First-principles data

r²SCAN+U predicts that CeKCs₂Br₆ in Fm-3m has a net magnetic moment of 0.1 μB/atom. r²SCAN+U predicts that AlFeO₄ in I4₁md has a states at the Fermi level of 0.15 per eV per atom.